Calculated properties

DFT-HSE06 run on CaMnF6 (space group R-3) finished: calculated min. direct gap = 5.58 eV
DFT-HSE06 run on Cu2HgGeTe2Se2 (space group C2) finished: calculated min. direct gap = 0.38 eV
DFT-HSE06 run on Y4Ti3SnO14 (space group R-3m) finished: calculated min. direct gap = 4.86 eV, calculated electronic band gap Eg with SOC included = 4.82 eV, ρ_calc = 5.36 g/cm3, E_hull (compound itself excluded from the hull) = 6 meV atom⁻¹
DFT-HSE06 run on Bi3ScO6 (space group R-3) finished: calculated min. direct gap = 3.57 eV
DFT-HSE06 run on AgHg2AlTe4 (space group I-42m) finished: calculated min. direct gap = 0.91 eV
DFT-HSE06 run on In2TeS4 (space group I4/m) finished: calculated min. direct gap = 2.71 eV, calculated electronic band gap Eg with SOC included = 2.42 eV
r²SCANh run on SrMo3O10 (space group P21/c) finished: calculated min. direct gap = 3.50 eV, calculated electronic band gap Eg with SOC included = 3.48 eV, ρ_calc = 4.82 g/cm3, E_hull (compound itself excluded from the hull) = 35 meV atom⁻¹
DFT-HSE06 run on ordered CdSn0.5Si0.5P2 (space group I-4) finished: calculated min. direct gap = 1.96 eV, calculated electronic band gap Eg with SOC included = 1.95 eV
r²SCAN0 run on MgGaF5 (space group P1) finished: calculated min. direct gap = 9.58 eV, ρ_calc = 3.77 g/cm3, E_hull (compound itself excluded from the hull) = 54 meV atom⁻¹
DFT-HSE06 run on TiW2O8 (space group C2/c) finished: calculated min. direct gap = 4.01 eV, calculated electronic band gap Eg with SOC included = 3.87 eV
DFT-HSE06 run on Sm3Au3Bi4 (space group I-43d) (remark: 4f levels left out) finished: calculated min. direct gap = 0.83 eV
DFT-HSE06 run on La3FeO6 (space group Cmc21) finished: calculated min. direct gap = 4.73 eV
DFT-HSE06 run on LaBi3Te6 (space group R3m) finished: calculated min. direct gap = 0.99 eV
DFT-HSE06 run on In5SnSb3Te (space group P1) finished: calculated min. direct gap = 0.17 eV
DFT-HSE06 run on LiNb2O5 (space group P1) finished: calculated min. direct gap = 1.37 eV, ρ_calc = 4.94 g/cm3, E_hull (compound itself excluded from the hull) = 55 meV atom⁻¹
DFT-HSE06 run on NaLiSe (space group Pnma) finished: calculated min. direct gap = 3.55 eV
DFT-HSE06 run on LiCdCl3 (space group Pnma) finished: calculated min. direct gap = 4.62 eV
DFT-HSE06 run on CdBe2Se3 (space group Fdd2) finished: calculated min. direct gap = 3.38 eV
DFT-HSE06 run on Cu2InAlS4 (space group I-4) finished: calculated min. direct gap = 2.11 eV
DFT-HSE06 run on Mg4CdS5 (space group R3m) finished: calculated min. direct gap = 3.35 eV
DFT-HSE06 run on Bi3GaSe6 (space group R3m) finished: calculated min. direct gap = 0.83 eV
DFT-HSE06 run on CaBi4S7 (space group C2/m) finished: calculated min. direct gap = 1.61 eV
DFT-HSE06 run on cubic lanthanum sesquioxide (space group Ia-3) finished: calculated min. direct gap = 5.12 eV, calculated electronic band gap Eg with SOC included = 4.93 eV, ρ_calc = 5.93 g/cm3, E_hull (compound itself excluded from the hull) = -484 meV atom⁻¹; vs experiment: density 5.898 g/cm³ (cubic); La2O3 (C-form, Ia-3): optical gap 5.6 eV (film, onset of strong absorption, UV absorption edge)
DFT-HSE06 run on La2Be2O5 (BEL) (space group C2/c) finished: calculated min. direct gap = 5.77 eV, ρ_calc = 6.11 g/cm3, E_hull (compound itself excluded from the hull) = 27 meV atom⁻¹; vs experiment: density 6.061 g/cm³ (monoclinic, single crystal)